Computed values

O vacancy with added N near the amorphous Al2O3/amorphous InGaZnO4 interface, at a depth of 0.4 Å in amorphous Al2O3 from interface 2 by TASK (remark: one site in one model; a metastable level in HSE06; the same calculation in HSE06 missed its lab check) → Et − Ev (0/-1), a-InGaZnO4 0.92 eV
N-decorated O vacancy near the interface of amorphous SiO2 on amorphous InGaZnO4 (interface model 2), at a depth of 1.2 Å in amorphous InGaZnO4 from interface 1 by TASK (remark: one site in one model; the glass itself may hold the carrier; an unsure charge correction; the same calculation in HSE06 missed its lab check) → Et − Ev (+3/+1), a-InGaZnO4 0.38 eV